Within DFT-PBEsol, rutile TiO2 ((100) film at +2% biaxial strain, space group Pnn2) (remark: not checked against measurements) is found to have a wavenumber of the lowest-lying optic mode at the Brillouin-zone centre (24-atom cell, no LO–TO splitting) of 51 1/cm and a maximum optical phonon frequency at Γ (24-atom cell, LO–TO splitting neglected) of 792 1/cm.
An O atom (bonded to 2 Ga and 1 Zn; 2.60 Å from the defect) at an O vacancy holding one H (charge -1; as H on metal; the missing O was bonded to 3 Ga; nearest metals Ga at 1.5 Å, Ga at 1.7 Å, Ga at 2.1 Å, Ga at 3.2 Å and Ga at 3.4 Å) in Ga-Zn-O in the amorphous phase (Ga:Zn at. ratio 5:1) was studied in DFT-r2SCAN (remark: such values missed their lab check; a learned potential made the glass; metals trap two of the electrons, and in HSE06 such forms are almost never as stable as charge +1), where its electric quadrupole coupling constant C_Q of the O-17 nucleus equals 5.33 MHz and its EFG asymmetry parameter η equals 0.31.